DFT results

At the HSE06 level, a neutral S vacancy (site 1 of 3) in Cd2Zn2S3Te (Pm) (32-atom cell, from the pure elements) (remark: doubtful: it includes the strain energy of another functional's geometry) shows an energy of formation of 3.37 eV.

At the PET-OMAD-S (machine-learned potential) level, a neutral Ga-on-Al antisite (next to 1 N) in Ga2AlNP2 (Cm) (36-atom cell, from the pure elements) shows an energy of formation of 0.42 eV.